{"compound": "Cl4 P4 W6 Y1", "space_group": "P-1, No. 2", "method": "PET-MAD-S 1.6 (machine-learned potential)", "volume [A^3/atom]": 19.2}
{"compound": "In1 Na1 Se2", "space_group": "R-3m, No. 166", "method": "MACE-MPA-0 (machine-learned potential)", "formation enthalpy [eV/atom]": -0.82}
{"compound": "ordered Hg0.5Zn0.5S", "space_group": "P3m1, No. 156", "system": "under 3 GPa pressure", "method": "PBEsol", "lowest optical-branch frequency at the BZ center (negative for an imaginary mode) [cm^-1]": 29.51}
{"compound": "Cd1 S1 Se1 Zn1", "space_group": "Pmm2, No. 25", "system": "(001) biaxial strain, ε = +1.6%", "method": "PBE", "unit-cell edge length a [Å]": 4.140, "b lattice parameter [Å]": 4.190, "cell length c [Å]": 5.766, "ρ_calc [g/cm³]": 4.795, "mean nearest-neighbour distance [Å]": 2.475, "shortest center-to-vertex distance in the S coordination polyhedron [Å]": 2.413}
{"compound": "Cd3SiO5 (cadmium oxyorthosilicate)", "space_group": "P4/nmm, No. 129", "method": "PBE+D3", "electron band mass [m0]": 0.25}
{"compound": "Co4 Ge1 In1", "space_group": "P-6m2, No. 187", "method": "PBE", "net magnetic moment μ [μ_B/atom]": 0.67}
{"compound": "Bi1 Br2 Cu1 I2", "space_group": "P2/m, No. 10", "system": "under 1.5 GPa pressure", "method": "LDA", "calculated E_gap [eV]": 0.31}
{"compound": "zinc-blende calcium monosulfide", "experiment": "CaS (NaCl type, Fm-3m): smallest direct gap = 5.34 eV (single crystal, 2 K, direct gap at X point)", "method": "HSE06", "calculated direct gap Eg,dir [eV]": 4.748}